Ca2ZnRhO6 (P21/c)
functional: r2SCAN
effective hole mass along the ab-plane normal: 2.7 m₀
hole effective mass along [010]: 6.0 m₀
effective mass of holes in the a direction: 6.6 m₀

rhombohedral Tl3Np3ZrS8 (R-3m)
functional: r2SCAN+rVV10
first-neighbor distance r(Zr–S): 2.60 Å
first-neighbor distance r(Np–S): 2.77 Å
first-neighbor distance r(Tl–S): 3.19 Å

monoclinic RbPb2CeCl8 (P2/m)
functional: HSE06
theoretical energy gap: 4.1 eV

monoclinic Y6PtP2S3 (C2/m)
functional: r2SCAN
average Bader volume of Y: 15.1 Å3
average Bader volume of Pt: 33.4 Å3
average Bader volume of P: 30.0 Å3
average Bader volume of S: 28.2 Å3

rhombohedral LaAl3Ge3 (R-3)
functional: r2SCAN
5d-projected electron count per La site in the occupied bands: 1.9
barycentre of the filled part of the La 5d band referenced to the Fermi energy: -2.91 eV
4f-projected electron count per La site in the occupied bands: 0.2
barycentre of the filled part of the La 4f band referenced to the Fermi energy: -1.52 eV
3p-projected electron count per Al site in the occupied bands: 1.8
barycentre of the filled part of the Al 3p band referenced to the Fermi energy: -4.42 eV

Ni3S (C2)
functional: r2SCAN
magnetic moment: 0.1 μB per atom

orthorhombic MgRuCuGa (Pmmm)
functional: r2SCAN
magnitude of the Ru quadrupole coupling constant: 16.1 MHz
highest ν_NQR(Ru): 4.40 MHz
Cu-site V_zz: 5.17 ×10²¹ V/m²
(V_xx − V_yy)/V_zz at the Cu site: 0.26
magnitude of the Cu quadrupole coupling constant: 27.5 MHz
highest ν_NQR(Cu): 13.9 MHz

orthorhombic ZnAlF5·2H2O (Imma)
functional: HSE06
theoretical minimum direct band gap: 7.82 eV
theoretical band gap in the presence of spin-orbit coupling: 7.59 eV

rhombohedral Sc3Rh4Al (R-3m)
functional: r2SCAN
color coordinate L*: 73
CIELAB a*: 5
CIELAB yellow-blue coordinate b*: 13
chroma in the CIE L*a*b* colour space: 14

Li3FeN2 (Ibam)
functional: HSE06
theoretical minimum direct band gap: 3.40 eV

trigonal BaPdPt2Si2 (P-3m1)
functional: r2SCAN
unscreened Drude plasma energy: 5.53 eV
minimum Drude plasma frequency over polarization directions: 1.57 eV
lowest bulk plasmon energy: 12.19 eV
−ε′/ε″ (633 nm): 0.01
absorptance averaged over the solar spectrum in the opaque limit: 39 %
luminous transmittance T_lum for a 10 nm thin film: 39 %

Rb2RhSe2 (Immm)
functional: r2SCAN+rVV10
first-neighbor distance r(Rh–Se): 2.47 Å
first-neighbor distance r(Rb–Se): 3.48 Å